DFT results

Al(C2H5)2F adsorbed on Al-terminated Al3Ti(110) by rev-vdW-DF2 (remark: some starts fell apart, so it may be short-lived) -> minimum Al-Al bond length between adsorbate and surface 2.88 Å, shortest interfacial Al–Ti bond, adsorbate Al to surface Ti 3.10 Å, shortest interfacial F–Al bond, adsorbate F to surface Al 1.86 Å, maximum Al-C bond length within the adsorbate 2.03 Å, longest C-C bond length in the adsorbate 1.54 Å, Al-F bond length of the adsorbed species 1.89 Å
AlHI2 on Al-terminated gamma-TiAl(110) by rev-vdW-DF2 -> minimum Al-Al bond length between adsorbate and surface 2.60 Å, shortest interfacial Al–Ti bond, adsorbate Al to surface Ti 2.68 Å, shortest interfacial H–Al bond, adsorbate H to surface Al 1.76 Å, shortest interfacial I–Al bond, adsorbate I to surface Al 2.90 Å, Al-H bond length of the adsorbed species 1.78 Å, maximum Al-I bond length within the adsorbate 2.71 Å
AlHCl on Al-terminated θ-CuAl2(001) by rev-vdW-DF2 -> minimum Al-Al bond length between adsorbate and surface 2.59 Å, shortest interfacial H–Al bond, adsorbate H to surface Al 1.74 Å, Al-Cl bond length of the adsorbed species 2.13 Å, Al-H bond length of the adsorbed species 1.76 Å
AlCl adsorbate on the Al/Sc-terminated Al3Sc(111) facet by rev-vdW-DF2 -> minimum Al-Al bond length between adsorbate and surface 2.60 Å, Al-Cl bond length of the adsorbed species 2.13 Å
Al(N(CH3)2)2(CH3O) adsorbed on Al-terminated Al3Ta(110) by rev-vdW-DF2 -> minimum Al-Al bond length between adsorbate and surface 2.71 Å, shortest interfacial Al–Ta bond, adsorbate Al to surface Ta 2.72 Å, shortest interfacial N–Al bond, adsorbate N to surface Al 2.12 Å, shortest interfacial O–Al bond, adsorbate O to surface Al 1.90 Å, maximum Al-N bond length within the adsorbate 1.98 Å, maximum C-N bond length within the adsorbate 1.48 Å
Al(C2H5)3* on Al-terminated RuAl(100) by rev-vdW-DF2 -> minimum Al-Al bond length between adsorbate and surface 2.59 Å, shortest interfacial Al–Ru bond, adsorbate Al to surface Ru 2.63 Å, shortest interfacial C–Al bond, adsorbate C to surface Al 2.26 Å, maximum Al-C bond length within the adsorbate 2.20 Å, longest C-C bond length in the adsorbate 1.54 Å